{"compound": "SnTaSbO6", "space_group": "#5", "method": "AM05", "electron effective mass m* [m0]": 0.44}
{"compound": "ordered Mo0.25W0.75S3", "space_group": "#75", "method": "TM", "electron effective mass m* [m0]": 0.42}
{"compound": "Ba2AlTaO6", "space_group": "#225", "method": "HSE", "electron effective mass m* [m0]": 0.84}
{"compound": "CsNaCdSnS4", "space_group": "#82", "method": "LDA", "electron effective mass m* [m0]": 0.26}
{"compound": "MgSbSeSI", "space_group": "C2/m", "method": "AK13", "electron effective mass m* [m0]": 0.56}
{"compound": "Sc2InYN4", "space_group": "R-3m", "method": "GGA-PBEsol", "electron effective mass m* [m0]": 0.38}
{"compound": "Sr2Nb2O7", "space_group": "#12", "method": "SCAN+rVV10", "remark": "doubtful", "electron effective mass m* [m0]": 2.11}
{"compound": "Be2PN3", "space_group": "Cmc21", "method": "LDA", "electron effective mass m* [m0]": 0.60}
{"compound": "CsNbO3", "space_group": "#160", "method": "r²SCAN", "electron effective mass m* [m0]": 1.61}
{"compound": "CuGeNO", "space_group": "#59", "method": "r²SCAN", "electron effective mass m* [m0]": 0.30}
{"compound": "Al2SnO5", "space_group": "Cmcm", "method": "GGA-PBEsol", "electron effective mass m* [m0]": 0.37}
{"compound": "Cd6ZnS7", "space_group": "#160", "method": "GGA-PBEsol", "electron effective mass m* [m0]": 0.12}
{"compound": "MgHfF6", "space_group": "#225", "method": "GGA-PBEsol", "electron effective mass m* [m0]": 0.61}
{"compound": "ordered Hf0.5Zr0.5RhSb", "space_group": "#160", "method": "LAK", "electron effective mass m* [m0]": 1.61}
{"compound": "K2CaMgAs2", "space_group": "P-4m2", "method": "HISS", "electron effective mass m* [m0]": 0.20}
{"compound": "Cs2YLuS4", "space_group": "#164", "method": "TM", "electron effective mass m* [m0]": 0.48}